First-principles data

cubic CaMgScIn (space group No. 216), zirconium replacing scandium, 1 in every 8 substituted | HSE06 | near-Fermi-level density of states (DOS, window half-width ≈ 0.4 eV) 0.508 states/eV per atom
delta-Cr, magnesium substitutional (12-fold site), 12.5% Mg-doped | LDA | near-Fermi-level density of states (DOS, window half-width ≈ 0.4 eV) 0.801 states/eV per atom
tetragonal Ca2MnNi4As3 (space group No. 115), neutral interstitial hydrogen atom, cell size N_atoms = 30 | PBEsol (remark: not the ground state) | near-Fermi-level density of states (DOS, window half-width ≈ 0.4 eV) 0.650 states/eV per atom | spin polarization around the Fermi energy 4.79 % | total magnetic moment per cell 10.48 Bohr magnetons | maximum atom-resolved spin moment 3.330 Bohr magnetons
cubic Y4RhAl (space group No. 216) | r²SCAN+SOC | near-Fermi-level density of states (DOS, window half-width ≈ 0.4 eV) 0.775 states/eV per atom
monoclinic Sn3Ge7Si2 (space group No. 8), aluminum replacing germanium (site 3 of 7), 1 in every 21 substituted | optB88-vdW | near-Fermi-level density of states (DOS, window half-width ≈ 0.4 eV) 0.127 states/eV per atom
CuAl2O4 spinel, chlorine replacing oxygen, 3.12% Cl-doped | r2SCAN (remark: doubtful: the run may have ended in a false, metastable or unconverged electronic or spin state) | near-Fermi-level density of states (DOS, window half-width ≈ 0.4 eV) 0.256 states/eV per atom | spin polarization around the Fermi energy -90.91 % | maximum atom-resolved spin moment 0.674 Bohr magnetons
monoclinic Mn2FeGaC (space group No. 10) | HSE06 | near-Fermi-level density of states (DOS, window half-width ≈ 0.4 eV) 0.257 states/eV per atom | spin polarization around the Fermi energy -3.20 % | maximum atom-resolved spin moment 3.408 Bohr magnetons
hexagonal Ta3CN2 (space group No. 187) | r²SCAN+SOC | near-Fermi-level density of states (DOS, window half-width ≈ 0.4 eV) 0.364 states/eV per atom
orthorhombic TiCoPtCu (space group No. 47), zinc replacing platinum, 1 in every 8 substituted | HSE03 | near-Fermi-level density of states (DOS, window half-width ≈ 0.4 eV) 0.427 states/eV per atom
cubic Pd4Al (space group No. 198), nickel replacing palladium (site 1 of 2), 3.12% Ni-doped | r2SCAN | near-Fermi-level density of states (DOS, window half-width ≈ 0.4 eV) 0.646 states/eV per atom
rhombohedral CaB2NbO6 (space group No. 148) | PBEsol | near-Fermi-level density of states (DOS, window half-width ≈ 0.4 eV) 0.677 states/eV per atom
trigonal V3CoNi2Si3 (space group No. 156) | mBEEF | near-Fermi-level density of states (DOS, window half-width ≈ 0.4 eV) 0.799 states/eV per atom